We ran r²SCAN+rVV10 on one palladium atom on an unsupported 1H-phase WSe2 monolayer with one selenium vacancy on the upper side (at the site where it settles coming from above) and found that its Bader charge of Pd is -0.30 e, its Hirshfeld moment on Pd is 0.00 μ_B, its total spin moment M_tot is 0 μ_B and its shortest Pd-W distance is 2.64 Å.
When Au2 cluster on defective freestanding 1L-MoS2, with 1 of every 16 top-face S atoms missing (most stable configuration found, no reaction with the surface) is calculated with DFT-PBEsol (remark: the same calculation in r2SCAN+rVV10 missed its lab check; each separated part has a vacancy of its own), the Eb = [n E_adatom/slab − E_cluster/slab − (n − 1) E_slab]/n is -0.38 eV and the dissociation energy for loss of one atom as an isolated adatom is -0.75 eV.
We ran r²SCAN+rVV10 on TiCl4 adsorbed on bare GaP(110) (coverage 0.80 per nm², intact) and found that its d_min(Cl_ads-Ga_surf) is 2.44 Å, its d_min(Ti_ads-P_surf) is 2.42 Å and its largest Ti-Cl bond length change, adsorbed minus free molecule is 0.240 Å.
When a single Pd adatom on bare Si(100), with buckled dimers (p(2×2)) is calculated with r²SCAN+rVV10 (remark: this method missed its lab check on barriers), the lowest hopping diffusion barrier is 0.509 eV and the second-lowest directional hopping barrier for surface diffusion is 0.635 eV.
We ran ωB97M-V/SMD//B3LYP-D4 with no outer waters on the aqueous species Ru(C3H2O4)2(H2O)2⁻ (octahedral, doublet, ligand bound by 4 carboxyl O; ligand, in any protonation state: malonate) and found that its Ru IAO atomic charge is 1.34 e, its mean intrinsic atomic orbital charge per malonate ligand is -1.36 e, its IAO charge per coordinated H2O (avg.) is 0.19 e, its most positive H atomic charge (IAO) is 0.443 e and its spin population ρs(Ru) is 0.91.
When a Si vacancy near the interface of SiO2 on the (0001) and (000-1) faces of 4H-SiC (0.7 Å into the 4H-SiC from interface 1, the Si face, (0001), of 4H-SiC against SiO2, at a site bonded to 3 C + 1 O) is calculated with hybrid DFT (HSE06) (remark: one site in one model; its rebonding leaves an atom further out short of a bond; a broken-symmetry spin state), the integrated spin density in charge state -1 is 1 μ_B, the shortest O-C internuclear distance across the vacancy with the defect in charge state -1 is 2.88 Å and the largest atomic Hirshfeld spin population, on C, charge state -1 is 0.56 μ_B.
We ran DFT (r2SCAN) on the 180° domain wall on (11-20) in R3c LiNbO3 (the Y wall, at +3% biaxial strain across the polar axis) and found that its 2ξ (tanh wall profile) is 2.7 Å.
We ran PBEsol ΔSCF on r²SCAN+rVV10 geometries on a Si atom (in C4H12NSi; bonded to N and 2 C, and to O of the surface) of the adsorbed product of the step O-H* + SiMe2(NMe2)2 → O-SiMe2(NMe2)* + HNMe2 on amorphous SiO2 with 4.1 OH per nm² (coverage 0.69 per nm²) (remark: its lab check passed, but had no case like this; one small patch, and a learned potential made the glass; the surface is metastable, as it has a lower form; the product may have lower forms) and found that its Si 2p3/2 core ionization energy (relative to the vacuum level of the surface with no adsorbate, calibrated using one experimental peak) is 107.06 eV and its silicon 2p3/2 core-electron binding energy shift (ΔCEBE) from the same level in the substrate is -1.53 eV.
We ran rev-vdW-DF2 on O_Co in FM Co(0001) (site depth 1.9 Å) (oxygen relaxes away from the ideal site) (remark: this method missed its lab check on pure metals; metastable, as the impurity lies over 1 eV lower away from the site) and found that its substitution energy E_sub with μ_O = E(H2O) − E(H2) in the gas phase and μ_Co from FM bulk Co is 3.10 eV and its segregation energy ΔE_seg referenced to a like site 4.0 Å beneath the surface (negative values favour this site) is 0.06 eV.
When wurtzite GaN alloyed with In at 8.33% of the cation sites ((0001) film, biaxial strain ε = -1%, one quasi-random cation arrangement in a Ga44In4N48 cell) is calculated with DFT (r2SCAN) (remark: not checked against measurements), the longitudinal acoustic velocity along c (open circuit) is 7.99 km/s.
When Al substituting for Y (AlY) in cubic Y2O3 [Ia-3] (charge 0, on the Y site with 6 O at 2.25 to 2.33 Å, atom: O with 3 Y at 2.15 to 2.18 Å, 2.8 Å from the defect) is calculated with DFT (r2SCAN), the net Bader charge on O in the ground state is -1.44 e and the O Bader charge variation ΔQ with respect to the perfect lattice is 0.03 e.
When an N atom (in C4H12N2Sn; bonded to 2 C and Sn) of reacted Sn(NMe2)4 (split into C4H12N2Sn (on Mo) and 2 × C2H6N (on Mo)) on bare Mo(110) slab (surface coverage 0.89 nm⁻²) is calculated with r²SCAN+rVV10 (remark: other products may be lower), the shortest N–C bond length is 1.44 Å, the largest bonded N–C distance is 1.45 Å, the bond distance R(N–Sn) is 2.07 Å and the vertical position with respect to the top non-H surface atom prior to adsorption is 4.3 Å.
When a Zn atom (bonded to 5 O; 2.60 Å from the defect) at interstitial H (charge -1; as a hydroxyl; nearest metals Zn at 2.3 Å, Zn at 2.6 Å, Zn at 2.6 Å, Zn at 2.6 Å and Zn at 2.7 Å) in a-InZnO (In:Zn = 1:2) is calculated with DFT (r2SCAN) (remark: such values missed their lab check; a learned potential made the glass; it may ionize in a larger cell; metals trap two of the electrons, and in HSE06 such forms are almost never as stable as charge +1), the ⁶⁷Zn quadrupole coupling constant (C_Q) is -20.1 MHz and the electric field gradient asymmetry parameter is 0.54.
We ran r²SCAN on r²SCAN+rVV10 geometries on substitutional Ca_Hf defect at the (010) 180° domain wall of Pca2_1 Hf0.5Zr0.5O2 (wall propagation by O passage through the cation plane, tetragonal mode flipped with zero polar-layer shift (local Pbca stacking), (001)-layered cations, defect charge -2, located at (0, 0, 0) of the nonpolar prototype cell, areal defect density 1/(53 Å²)) (remark: not checked against measurements; uncorrected for its images' field, which can attract the wall) and found that its activation energy for the domain wall to step through the defect (easier direction) is 0.913 eV, its Eb (wall step through the defect, harder direction) is 0.959 eV, its largest overall uphill energy for the domain wall to get past the defect, easier of the two directions is 0.913 eV and its overall migration barrier of the domain wall past the defect in the harder direction is 0.959 eV.
When the reaction TiCpCl3* + H* → TiCpCl2* + HCl* on Si-terminated C49-TiSi2(021) (axes a < c < b) is calculated with harmonic transition-state theory on r²SCAN+rVV10//rev-vdW-DF2 (remark: the same calculation in rev-vdW-DF2 missed its lab check on barriers; the surface itself rearranges; only an estimate, as no saddle converged), the log10 of the reverse rate constant in s⁻¹ at 300 °C, per site at unit coverages is 2.5.
When a Si vacancy (VSi) in β-Si3N4 (charge -2, on the N site with 3 Si at 1.73 Å, atom: N with 2 Si at 1.62 to 1.63 Å, 1.9 Å from the defect) is calculated with PBEsol ΔSCF on r²SCAN geometries (remark: such values missed their lab check), the N 1s core-level shift relative to the same site in the perfect crystal is -3.42 eV and the N 1s core-level shift with respect to the site-averaged pristine bulk value is -3.33 eV.
We ran r²SCAN+rVV10 on a freestanding (011)-oriented HfO2 thin film 8 cation layers thick, cut from the ferroelectric orthorhombic Pca2_1 phase (P ∥ c, 1 H2O(ads) per face and 1 H⁺ transferred (+ face → − face) per 37 Å² cell) (remark: not checked against measurements) and found that its mean cation Bader charge QB in cation layer 1 from the positively polarised surface is 2.61 e, its mean cation Bader charge QB in cation layer 2 from the positively polarised surface is 2.64 e, its mean cation Bader charge QB in cation layer 3 from the positively polarised surface is 2.66 e, its mean cation Bader charge QB in cation layer 4 from the positively polarised surface is 2.66 e, its mean cation Bader charge QB in cation layer 5 from the positively polarised surface is 2.66 e and its mean cation Bader charge QB in cation layer 6 from the positively polarised surface is 2.66 e.
We ran DFT (r2SCAN) on an O atom (bonded to 3 In and 1 Zn at 2.10 to 2.43 Å) in low-density non-crystalline InGaZnO4 (mass density 4.75 g/cm³) (defect-free quenched configuration #3) (remark: such values missed their lab check; a learned potential made the glass) and found that its ¹⁷O quadrupole coupling constant (C_Q) is 2.96 MHz and its electric field gradient asymmetry parameter is 0.08.
When the surface step Al(CH3)3Br* + TiBr3* → Al(CH3)2Br* + Ti(CH3)Br3* on the aluminum-terminated (110) face of Al3Ti is calculated with harmonic transition-state theory on rev-vdW-DF2 (remark: this method missed its lab check on barriers; an adsorbate has partly split; close to its periodic image, so may depend on the cell's size; the saddle is only one stage's, and another may be higher; DFT didn't follow the whole path), the log10 of the reverse rate constant in s⁻¹ at 300 °C, per site at unit coverages is 6.1.
We ran RPBE//r²SCAN+rVV10 on the ligand transfer Cl* + Si(CH3)3(NMe2) → NMe2* + SiCl(CH3)3, which hands NMe2 to a top Ni atom (originally bonded to 5 Cl) on NiCl2(10-14) slab (lateral cell area of 1.44 nm²) (remark: not checked against measurements; its electronic state is in doubt) and found that its reaction energy before product desorption, relative to the separated reactants is 1.19 eV.
When the gas-phase reaction W(OiPr)6 → WH(OiPr)5 + Me2CO is calculated with r²SCAN-D4//PBE0-D3(BJ) (remark: not checked against measurements), the ΔrH(298 K) is 163.0 kJ mol⁻¹.
We ran r²SCAN on HSE06 geometries on Fe substituting for Hf (FeHf) in ordered Hf0.5Zr0.5O2 [Pc] (polar orthorhombic phase, Hf and Zr in alternate (001) planes, charge 0, spin 3, about C1 symmetry, nucleus: O with 1 Fe at 2.07 Å, 1 Hf at 2.11 Å and 2 Zr at 2.13 to 2.25 Å, 2.07 Å from the atom with the most spin) (remark: a lower, rearranged state exists) and found that its ¹⁷O CQ is -0.94 MHz and its ∫(ρ↑ − ρ↓) dV over the atom's Voronoi cell is 0.111 electrons.
When O-site F in amorphous Ga-Zn mixed oxide ([Ga]:[Zn] = 5:1) (O site, pre-defect bonds to Ga of 1.83/1.84/1.92 Å, EF = EC, vs. ½F2 and ½O2) is calculated with DD-PBE0 (remark: a learned potential made the glass; not checked against measurements; one site in one model), the defect formation energy E^f[X^q] for q = +1 is 1.55 eV.
We ran ωB97M-V/SMD//B3LYP-D4 with 12 explicit outer waters on the dissociation of [Ru(HO2)2(H2O)4]⁺ into [Ru(HO2)2(OH)(H2O)3] and H⁺ in aqueous solution (ligand, in any protonation state: peroxide) (remark: this method missed its lab check; the method's mean absolute error on like measurements is 1.6 log units) and found that its acid ionization constant (pK_a) at 25 °C is 6.7 and its ΔG°_rxn(25 °C) is 38.3 kJ mol⁻¹.
When the inversion boundary (IDB* model) with (10-10) boundary plane in BeO [P63mc] (ε⊥ = +3% (tension positive), energies as enthalpies at the resulting constant normal stress, period 31 Å) is calculated with TASK on r²SCAN geometries (remark: not checked against measurements), the calculated band gap of the perfect crystal is 9.551 eV.
We ran r²SCAN with half a core hole on an O atom (neighbours In at 2.09 Å (which has 5 O), In at 2.09 Å (5 O), In at 2.15 Å (6 O); 2.42 Å from the defect) at an O vacancy (charge +2; the missing O was bonded to 3 In and 1 Ga; nearest metals Ga at 2.0 Å, In at 2.3 Å, In at 2.5 Å, In at 2.7 Å and In at 3.3 Å) in amorphous In-Ga oxide (In:Ga = 1:1) (1 eV broadening, energy scale calibrated to ZnO's measured peak) (remark: such values missed their lab check; a learned potential made the glass) and found that its O K-edge absorption onset at a cross section of 0.25 Mb is 530.84 eV, its O K-edge absorption centroid position in the 528–548 eV window is 538.15 eV, its photon energy of the 1st of 3 absorption maxima at the oxygen K edge is 532.3 eV, its O K-edge NEXAFS peak energy (2nd peak out of 3) is 534.1 eV and its energy position of peak 3 of 3 in the O K-edge absorption spectrum is 539.7 eV.
We ran DFT (r2SCAN) on F trapped at a vacancy of Si in TiSi [Pnma] (F next to 3 Ti) (remark: rough, from a coarse k-mesh) and found that its relaxation volume ΔV_rel is -0.5 Å^3.
When interstitial H at the metastable form of the coincidence interface of IrAl(110) with O-terminated α-quartz SiO2(0001) (one solute atom per 1.27 nm², matched at 10:6 surface cells, rotated by 0°, SiO2 strained by 1.4% and -0.6%) is calculated with RPBE (remark: not checked against measurements; an idealized interface, with no sites tried inside the SiO2; the partner has distorted; the clean interface may be only metastable), the E_seg at the most stable site, relative to a bulk IrAl interstitial site (negative = bound) is -2.35 eV.
We ran optB88-vdW//rev-vdW-DF2 on the reaction Rh(CH3C(O)CHC(CH2)O)(acac)2* → Rh(acac)2* + CH3C(O)CHC(CH2)O* on Rh(211) (acac: acetylacetonate) (remark: the same calculation in rev-vdW-DF2 missed its lab check) and found that its ETS − EIS, with the adsorbed reactant as initial state is 0.81 eV.
We ran rev-vdW-DF2 on HCN adsorbed on Si-terminated tetragonal MoSi2(112) precovered with 16.9 Si per nm² (1.24 nm² cell) (remark: the surface itself rearranges; the layer rearranges into a lower form than its reference; the layer has a lower arrangement that the search missed) and found that its q_ads (Bader) is -1.37 e, its adsorption-induced work function change is -0.08 eV and its highest unscaled harmonic adsorbate frequency ω_max is 2879 cm⁻¹.
We ran rev-vdW-DF2 on CH2N(C)CH2* → CH2NC* + CH2* on Ni-terminated δ-Ni2Si(100) (b < a < c) (remark: not checked against measurements) and found that its ΔE_rxn (species adsorbed separately) is -0.22 eV.
We ran rev-vdW-DF2//r²SCAN+rVV10 on an inhibitor layer of CF3C2H4SH (bound by CF3C2H4SH + OH* → C3H4SF3* + H2O) on amorphous Al2O3 with 7.2 OH/nm² (lateral cell area: 1.11 nm²) (remark: r2SCAN+rVV10 missed its lab check on layers' densities and losses; one patch of a glass that a learned potential made; the full layer is unfavourable at 200 °C and 100 Pa; the slab has a lower form) and found that its reaction energy per added molecule from 1.8 to 2.7 per nm² is 0.24 eV and its reaction energy per added molecule from 2.7 to 3.6 per nm² is 0.45 eV.